Simulation summary

Calculations on AlNa2H5 (P4/mmm) with r²SCAN+SOC yield an electron effective mass of 0.45 electron masses. With DFT (PBEsol), we obtain for BAl4P4As (I-4) an electron effective mass of 0.32 electron masses. With optB88-vdW, we obtain for Pb3O4 (P4_2/mbc) (-3.6% uniaxial strain along [110]) an electron effective mass of 0.34 electron masses. With HSE06 hybrid DFT, we obtain for ZnPb2S3 (I4/mmm) an electron effective mass of 0.23 electron masses. Calculations on CuLiRbAs (P2_1/m) (+3% biaxial strain in the (001) plane) with GLLB-SC yield an electron effective mass of 0.43 electron masses. With HSE06 hybrid DFT, we obtain for cubic TaKO3 (+1% biaxial strain in the (110) plane) an electron effective mass of 0.41 electron masses. In experiments on unstrained TaKO3 (perovskite, Pm-3m), the electron mass is 0.8 m_e (density-of-states, Seebeck coefficient). With MVS, we obtain for CdPb2S3 (I4/mmm) an electron effective mass of 0.24 electron masses. With SCAN, we obtain for Y2Si2O7 (Fd-3m) (+0.5% uniaxial strain along [110]) (remark: doubtful) an electron effective mass of 1.31 electron masses.